Calculations on an In atom (bonded to 6 O; 3.85 Å from the defect) at an O vacancy holding two H (charge 0; as two H on metals; the missing O was bonded to 1 In, 1 Ga and 1 Zn; nearest metals Zn at 2.6 Å, In at 2.6 Å, Ga at 2.7 Å, Zn at 2.9 Å and Zn at 3.2 Å) in low-density a-InGaZnO₄ (ρ = 5.53 g/cm³) with r²SCAN (remark: not checked against measurements; a learned potential made the glass; with the core hole its sign may differ) yield an initial-state In 1s binding-energy shift (relative to its element's mean in the defect-free film) of -0.13 eV and an initial-state In 1s binding-energy shift (relative to the same atom without the defect) of 0.10 eV. With transition-state theory on rev-vdW-DF2//r2SCAN+rVV10, we obtain for the reaction O-H* + Ru(acac)3 → O-Ru(acac)2* + Hacac (Ru(acac)3 = tris(acetylacetonato)ruthenium) at a full inhibitor layer of acetic acid (bound by AcOH + OH* → C2H3O2* + H2O; 3.4 per nm²) on amorphous SiO₂ surface bearing 4.1 OH groups per nm² (1.45 nm² supercell, gas pressure 10 Pa) (remark: not checked against measurements; an unconfirmed saddle; crowded by its periodic images; one patch of a glass that a learned potential made; the slab has a lower form; with estimated vibrations) a Arrhenius activation energy of the reaction from the adsorbed state (250 °C) of 2.45 eV and a log10 of the rate constant of the reaction from the adsorbed state in s⁻¹ (250 °C) of -13.1. With r2SCAN+rVV10, we obtain for the reaction 2 Bi (top layer) → Bi2(g) + a dimer vacancy (desorption of a group V dimer) at the two atoms of one dimer (bare Bi and bare Bi) on clean Ge(001)-2×1, with its top layer of Bi (2.56 nm² cell) (remark: not checked against measurements; for the first to leave a perfect terrace; no saddle was found) an activation barrier of 4.36 eV. With optB88-vdW//rev-vdW-DF2, we obtain for CHCH(C)O* dissociation into CHCHO* and C* on Ir(211) (remark: the same calculation in rev-vdW-DF2 missed its lab check) an activation barrier from the adsorbed reactant of 0.52 eV. With r²SCAN, we obtain for Y-substituted GaN in the layered hexagonal phase, kept flat, with Y at 16.7% cation-site occupancy (+1% biaxial strain relative to the wurtzite phase's (0001) plane, one Ga₄₀Y₈N₄₈ SQS cell) (remark: not checked against measurements) an energy relative to the wurtzite film of 400.1 meV per formula unit. With RPBE//rev-vdW-DF2, we obtain for the (2 0 1) surface of intermetallic PdAl in P2₁3 (outer planes as cut: Al/Al/Al/Pd at depths of 0.0/0.4/0.7/0.9 Å) (remark: not checked against measurements) a surface energy (at mid-range chemical potentials) of 1.5 J/m². Calculations on a pseudomorphic Pd film on Cu(100) with RPBE (remark: the same calculation in r2SCAN+rVV10 missed its lab check on wetting) yield a binding energy per atom of the first monolayer against free atoms (positive if bound) of 3.18 eV and an energy per atom to bury the first monolayer under the substrate's top layer of 0.02 eV. Calculations on the aqueous cleavage of the Hf-N bond of Hf(NH2)3-NHHf(NH2)3 (a cluster model of a nitrogen-rich nitride of Hf) by acid hydrolysis with H3O⁺ (3 further explicit waters, etchant at 1 mol/L, hydrolysis) with LC-ωPBE-D3(BJ)/SMD//B3LYP-D4 (remark: this method missed its lab check; the metal has fewer neighbors than in many solids, so may react far more easily than its film; the metal may hold too few waters; ωB97M-V's barriers on metals are below measured ones; forms with a further bridge, which can be much lower, were left out) yield a Gibbs energy barrier at 25 °C (largest rise from the reactants or any minimum reached first) of 35.9 kJ/mol and a log10 of the Eyring rate per bond in s⁻¹ (25 °C, 1 mol/L of etchant) of 6.5. With HISS, we obtain for an interstitial N2 molecule in amorphous Ga2O3 (at a site beside a void where it rests at charge 0 as an N2 molecule, with N bonded to no metal, and N bonded to no metal, Fermi level at the conduction band minimum, against N2 gas) (remark: a learned potential made the glass; not checked against measurements; without dispersion; one site in one model) a formation energy (charge 0) of 0.67 eV. With optB88-vdW//rev-vdW-DF2, we obtain for MoCl₅ on β-Mo₂N(001) with both Mo and N atoms in the terminating layer (remark: the same calculation in rev-vdW-DF2 missed its lab check) an adsorption energy (negative if bound) of -6.73 eV and a formation energy (against Mo(s), HCl(g) and H2(g)) of -7.75 eV. With rev-vdW-DF2, we obtain for the band of the antisymmetric Si-Cl stretch of Cl bonded to Si (2 modes per cell) at the reacting site after the step SiCl2(g) + Cl* → SiCl3* (at a surface Si atom) on Cl/Si(110) (A_cell = 1.3 nm²) (remark: the product may have lower forms) a harmonic wavenumber (intensity-weighted mean) of 549 cm-1. With PBEsol at r2SCAN's lattice, we obtain for C on Al's site next to a vacancy of O in α-Al2O3 in R-3c (charge +1, C1 symmetry, local vibrational mode: the highest of 2, mainly a stretch of O-C) (remark: its lab check passed, but had no case like this) a harmonic wavenumber of 1142 cm-1. Calculations on an oxygen-on-sulfur substitution neighboring a molybdenum monovacancy (O_S–V_Mo) in molybdenite (MoS₂) in P6₃/mmc (2H stacking, cell parameters taken from experiment, defect charge -2) with r²SCAN yield a Bader charge of Mo (one atom 4.2 Å from the defect's centre, the higher in value of 2 sorts there) of 1.27 e. With B2GP-PLYP-D3(BJ)//ωB97X-D3(BJ), we obtain for gaseous PO(OMe)2 (name: dimethoxooxophosphorus) (remark: not checked against measurements) a vertical ionization energy of 8.74 eV, an adiabatic ionization energy of 7.25 eV, a vertical electron affinity of 1.11 eV, an adiabatic electron affinity of 2.17 eV and an anion vertical detachment energy of 3.21 eV. With rev-vdW-DF2, we obtain for an ordered monolayer of the thiol C6H5F9S (R-SH → RS* + ½ H2, R = 1H,1H,2H,2H-perfluorohexyl) on Mo(110) (clean surface) (remark: not checked against measurements; a small difference, which magnifies errors) a reaction energy per added molecule (on going from 2.38 to 2.86 per nm², negative if favourable) of -3.0 eV and a reaction energy per added molecule (on going from 2.86 to 3.58 per nm², negative if favourable) of -2.5 eV. With DFT-LDA, we obtain for CuInP₂S₆ (monolayer, structure type CuInP₂S₆) (relaxed from a polar start, dipole pointing up) (remark: not checked against measurements; another form is lower than the polar one) a theoretical band gap of 1.7 eV.